Simulation summary

| Crystal | Symmetry | Case | Functional | Remark | Result |
|---|---|---|---|---|---|
| Cu7Zn | Fm-3m, no. 225 | neutral V_Cu center (next to 10 Cu and 2 Zn), 32-atom simulation cell | DFT-HSE06 | - | density of states within about 0.4 eV of the Fermi level 0.231 states/eV per atom |
| La2Pd4ZnAl3 | C222, no. 21 | Tl_Al center (4-fold site), 1/9 substitution | mBEEF | doubtful: it includes the strain energy of another functional's geometry | substitution energy 0.81 eV |
| Sc8Se3S4 | C2/m, no. 12 | neutral Se_i center, 30-atom simulation cell | DFT-HSE06 | - | density of states within about 0.4 eV of the Fermi level 0.388 states/eV per atom |
| La7Ir2Te2 | Imm2, no. 44 | neutral Te_Ir center, 33-atom simulation cell | vdW-DF-C09 | - | density of states within about 0.4 eV of the Fermi level 1.039 states/eV per atom |
| Cu2TeBr6 | R-3, no. 148 | - | PET-MAD-S 1.6+D3(BJ) (machine-learned potential) | - | elastic constant C44 4.97 GPa; Poisson's ratio (Hill average) 0.282 |
| ZrCuSn | P31m, no. 157 | neutral Cu_i center, pure-element reservoirs, 27-atom supercell | DFT-r2SCAN | - | defect formation energy 1.69 eV |
| RuIr3 | I4/mmm | Pd substituting for Ru, 1 in 8 | DFT-HSE06 | doubtful | substitution energy 0.66 eV |
| scheelite-type barium tungstate | - | Ce_W center, 1/4 substitution | DFT-PBEsol | - | lattice constant a 5.710 Å; lattice constant c 12.32 Å; mean distance from the doped site to its 4 nearest neighbours 2.028 Å; change in volume per atom 1.829 % |